First-principles data

We ran r²SCAN on the Sr3SSe2 (010) surface (space group Immm) (film 6.1 angstroms in thickness) and found that its CBM depth below vacuum is 1.7 eV.

When the ordered ZnS0.25Se0.75 (010) surface (space group Cm) (film 3.9 angstroms in thickness) is calculated with BEEF-vdW, the CBM depth below vacuum is 3.7 eV.

When the MgHg2SSe2 (010) surface (space group Cmc21) (film 10.9 angstroms in thickness) is calculated with HSE, the CBM depth below vacuum is 4.4 eV.

When the In2Ga2N3As (11-20) surface (space group R3m) (film 7.1 angstroms in thickness) is calculated with GGA-PBEsol, the CBM depth below vacuum is 4.6 eV.

We ran r²SCAN+rVV10 on the (110) surface of Ga2GeTe (space group I-42d) (8.4 Å film) and found that its CBM depth below vacuum is 4.0 eV.

We ran r²SCAN+D3(BJ) on a sheet of Sb3AsSe6 (space group P21/m) (1L nanosheet) and found that its CBM depth below vacuum is 4.3 eV.

When a sheet of HfTeHI (space group R3m) (1L nanosheet) is calculated with HSE06+D3(BJ) (remark: doubtful), the CBM depth below vacuum is 2.2 eV.

When a sheet of InGaSeTe is calculated with GGA-PBEsol (remark: doubtful), the CBM depth below vacuum is 4.8 eV.

When the (110) surface of ZrSnTe4 (space group Imma) (8.4 Å film) is calculated with GGA-PBEsol, the CBM depth below vacuum is 5.2 eV.

When the NaBeSb (11-20) surface (space group P63/mmc) (film 6.2 angstroms in thickness) is calculated with HSE, the CBM depth below vacuum is 3.3 eV.

When a sheet of Mo2SeS3 (space group Pm) (3 layers) is calculated with HSE06+D3 (remark: doubtful), the CBM depth below vacuum is 4.8 eV.

When the YGaSe2 (11-20) surface (space group R-3m) (film 6.0 angstroms in thickness) is calculated with HSE, the CBM depth below vacuum is 3.3 eV.

When the (11-20) surface of ZnReF6 (space group R-3) (5.2 Å film) is calculated with r²SCAN, the CBM depth below vacuum is 4.2 eV.

We ran r²SCAN+rVV10 on the PdNiF6 (11-20) surface (space group R-3) (film 12.3 angstroms in thickness) and found that its CBM depth below vacuum is 7.7 eV.

When a (10-10) film of BaO (≈8-Å-thick layer) is calculated with PBEsol+SOC, the CBM depth below vacuum is 1.1 eV.

When the Cs2Ga2As2O (110) surface (space group C2/m) (film 11.4 angstroms in thickness) is calculated with GGA-PBEsol, the CBM depth below vacuum is 1.8 eV.

We ran GGA-PBEsol on the (100) surface of Ba2HgSbBi (space group Cmc21) (4.9 Å film) and found that its CBM depth below vacuum is 1.7 eV.

We ran HSE on the (001) surface of NaSO4 (space group P-1) (11.5 Å film) and found that its CBM depth below vacuum is 1.8 eV.

When a (111) film of Cs2MnBr6 (~12 Å thick, indexed on the ordered crystal's axes) is calculated with N12-SX, the CBM depth below vacuum is 4.6 eV.

When the NaAgF2 (100) surface (space group C2/m) (film 5.4 angstroms in thickness) is calculated with r²SCAN, the CBM depth below vacuum is 3.4 eV.

When the Ag2Cr2SnS6 (010) surface (space group C2/m) (film 10.7 angstroms in thickness) is calculated with GGA-PBEsol, the CBM depth below vacuum is 5.0 eV.

We ran HSE12s+SOC on the Rb2HgO2 (110) surface (space group I4/mmm) (film 11.6 angstroms in thickness) and found that its CBM depth below vacuum is 1.2 eV.

We ran HSEsol on the CuAlSe2 (11-20) surface (space group R3m) (film 9.9 angstroms in thickness) (remark: doubtful: this k-mesh is coarse for a metal) and found that its CBM depth below vacuum is 4.4 eV.

When the CdZn4Se3Te2 (010) surface (space group Imm2) (film 6.3 angstroms in thickness) is calculated with HSE, the CBM depth below vacuum is 3.5 eV.